Crystal  Space group  System  Functional  Remark  Result
NO on the (110) surface of molybdenum precovered with 2.9 (CH<sub>3</sub>)<sub>3</sub>CN species per nm²  -  slab cell with a surface area of 1.75 nm²  optB88-vdW//rev-vdW-DF2  the same calculation in rev-vdW-DF2 missed its lab check on clean surfaces; the clean surface's cell may differ in width  change in adsorption energy from the clean surface (positive if weaker) 0.03 eV
the gas-phase protolysis Pt(CH3)2(NH2)Cp + NH3 → Pt(CH3)(NH2)2Cp + CH4  -  -  ωB97X-D3(BJ)  -  Pt-C distance (reacting bond in the first reactant) 2.05 Å; Pt-C Mayer bond order (reacting bond in the first reactant) 0.93; Hirshfeld charge on the Pt in the first reactant 0.52 e; H-N distance (reacting bond in the second reactant) 1.01 Å; H-N Mayer bond order (reacting bond in the second reactant) 1.00
N on O's site near the interface of SiO2 on the polar faces of GaN  -  5.8 Å into the amorphous SiO2 from interface 1, the Ga face, (0001), of GaN against SiO2, at a site bonded to 2 Si  HSE06  one site in one model; shallow levels aren't counted  stable charge with the Fermi level at the VBM of GaN 1 e; stable charge with the Fermi level at the CBM of GaN -1 e
Cl_O in amorphous In-Zn oxide (In:Zn = 1:5)  -  at an O position whose bonds measured 1.98 and 2.01 Å to Zn and 2.16 and 2.23 Å to In before the defect was created  r2SCAN  a learned potential made the glass; not checked against measurements; one site in one model; may include the glass's own relaxation  Fermi level, counted upwards from the conduction band minimum, at which the ion takes two electrons and parts into a neutral O vacancy and a distant ion (charge +1) 1.11 eV
alpha-Al<sub>2</sub>O<sub>3</sub>  R-3c, rhombohedral  Fe<sub>i</sub> defect, N↑ − N↓ equivalent to 2 μB at q = +4 and 1 μB at q = +3  HISS  an unsure charge correction; such values missed their lab check  vertical emission energy if radiative (electron capture at charge +4) 7.96 eV; vertical photoionization energy (hole release from charge +4) 1.49 eV
TaC  Fm-3m, cubic  self-supporting film (orientation (111), thickness 1.93 nm), conduction along [10-1] at 300 K, 15 layers of atoms, each face ending in tantalum  PBEsol + non-self-consistent spin-orbit coupling on rescaled r2SCAN geometries  not checked against measurements  ballistic conductance per width (Fermi level shifted by -0.2 eV) 13.9 G₀/nm; ballistic conductance per width (Fermi level shifted by -0.1 eV) 14.4 G₀/nm; ballistic conductance per width (Fermi level shifted by +0.1 eV) 12.5 G₀/nm; ballistic conductance per width (Fermi level shifted by +0.2 eV) 13.4 G₀/nm
substitutional N on an O site near the amorphous Al<sub>2</sub>O<sub>3</sub>/amorphous InGaZn<sub>4</sub>O<sub>7</sub> interface  -  distance from interface 1 into the amorphous InGaZn<sub>4</sub>O<sub>7</sub>: 2.2 Å  HISS  one site in one model; shallow levels aren't counted; includes a wider rearrangement of the stack; a more oxidized form may be more stable  stable charge with the Fermi level at the VBM of amorphous InGaZn4O7 5 e; stable charge with the Fermi level at the CBM of amorphous InGaZn4O7 -1 e
glassy Ga<sub>2</sub>O<sub>3</sub>  -  one triplet O2 molecule, bottleneck geometry for a single cell: centre to nearest atom of the empty glass 1.44 Å, shortest guest–glass separation O···Ga 2.16 Å  r2SCAN+rVV10  a learned potential made the glass; bonds of the glass change; the search can miss sites where the gas takes an electron or reacts; the gas only turns or shifts at the saddle; the gas is partly an ion, which semilocal DFT favours; some of the gas's spin passes to the glass; the barrier is only a lower bound for its path; a lower path may be missing  length of the hop over the barrier 0.2 Å; largest net move of an atom of the glass in the hop over the barrier 1.3 Å; barrier of that single hop from its shallower side (at coarser settings) 0.22 eV; barrier of that single hop from its deeper side (at coarser settings) 0.74 eV
α-cristobalite SiO2(101) with 4.9 single silanols per nm²  -  band of the Si-O stretch of OH bonded to Si (mixed with the bend of OH bonded to Si; motion of the slab's own bonds; 2 modes per cell) at the reacting site after the step O-Mo(NMe2)3* → O-MoH(NMe2)2* + MeN=CH2 (earlier: Mo(NMe2)4 binds at O-H and loses NMe2 as HNMe2), 1.6 nm² cell  rev-vdW-DF2  such values missed their lab check in r2SCAN+rVV10; the product may have lower forms  harmonic wavenumber (intensity-weighted mean) 886 cm-1
baddeleyite-type HfO<sub>2</sub>  -  Ti<sub>Hf</sub>-Mg<sub>Hf</sub> associate, charge -1, spin 1/2, about C1 symmetry, nucleus: Ti with 7 O at 1.78 to 2.40 Å, part of the defect, 4.2 Å from the atom with the most spin  DD-PBE0 on HSE06 geometries  not checked against measurements; this charge is never the stable one  quadrupole coupling eQVzz/h of ⁴⁷Ti -20.9 MHz
outward diffusion of P at the stepped Rh(211) surface  -  1.4 P atoms/nm², from its most stable site 2.15 to 4.3 Å deep to that on the surface  r2SCAN+rVV10 on rescaled rev-vdW-DF2 geometries  not checked against measurements; the slab may have a lower magnetic state; a host atom moved far off its site; metastable, as a structure with a displaced host atom lies lower; a lower route may have been missed; not the effective barrier, as the route passes a lower minimum that would trap the atom  energy of the saddle point relative to the starting site (without zero-point energy) 0.75 eV
added Rh atom in a-ZnSnO<sub>3</sub>  -  charge state +3, averaged over the lowest-energy site in each cell  r2SCAN  this method missed its lab check; a learned potential made the glass  distance from Rh to its nearest atom 1.95 Å